DFT results

CuAuMnGeSe4 in I-4, no. 82
functional: PET-OMat-S (machine-learned potential)
remark: doubtful: the cell and its end members may not have kept one structure
excess enthalpy over a mechanical mixture of I-42m Cu2MnGeSe4 and I-42m Au2MnGeSe4: 0.855 meV per atom